Calculated properties

Within DFT-r2SCAN, the (10-12) surface of YAl2Ge2 (space group P-3m1) is found to have an adsorption energy of the undissociated N₂ molecule with the r²SCAN meta-GGA of -0.40 eV.
Within derived from HSE06, and from the study of doping limits (r²SCAN+rVV10, against HSE06's band edges), Cd₂Si₂SbAs₃ (space group C2) is found to have a doping-limit window width of 1.43 eV.
CaAg2Al3 (space group P6/mmm) was studied in DFT-r2SCAN, where its average volume per atom equals 19.2 Å³ per atom.
LiInSi₂O₆ (space group C2/c) was studied in DFT-HSE06, where its calculated E_gap equals 5.69 eV.
Within r²SCAN+U, Cr(SO₄)F (space group C2/c) is found to have a calculated minimum direct energy gap of 3.17 eV.
Within r²SCAN+rVV10, a neutral Te-site vacancy in Y₃GaTe₂ (space group C2/m) (Te-rich limit) is found to have a formation energy E_f of 4.18 eV.
an Ag₃Sn₂Te₄(001) slab (space group C2/c) was studied in r²SCAN+rVV10, where its specific surface energy equals 0.44 J/m^2.
Within DFT-r2SCAN, the Cl interstitial in Pd₃Te₄ (space group C2/m) is found to have an Eb of one added Cl atom of -1.01 eV, a relaxation volume Ω_rel of an interstitial chlorine atom of 31.8 Å3 and a change in total magnetic moment of the cell on adding one Cl atom of 0.00 μ_B.
Within DFT-r2SCAN, a La₃Si₄(001) slab (space group Immm) is found to have an E_vac − EF of 2.32 eV.
Hf4ZrN6 (space group Cmcm) was studied in DFT-r2SCAN, where its average volume per atom equals 11.9 Å³ per atom.
Within r²SCAN+U, BiSc₇Cr₈Te₈O₄₈ (space group P1̄) is found to have a shear elastic modulus of 91 GPa and a modulus of elasticity of 233 GPa.
a Pt₅ZnAl₂(111) slab (space group Cmmm) was studied in RPA, on RPBE's structures, where its adsorption energy of CO in the random phase approximation equals -1.45 eV.